Calculated properties

With r2SCAN, we obtain for C on O's site with added H near the interface of amorphous HfO2 on amorphous InGa3Zn2O8 (0.1 Å into the amorphous HfO2 from interface 1) (remark: one site in one model; one charge is only metastable; includes a wider rearrangement of the stack; its depth differs with its charge; the same calculation in HSE06 missed its lab check) a transition level above valence band of amorphous InGa3Zn2O8 (+5/+4) of 3.31 eV, a transition level above valence band of amorphous InGa3Zn2O8 (+1/0) of 3.43 eV and a transition level above valence band of amorphous InGa3Zn2O8 (+1/-1) of 2.78 eV.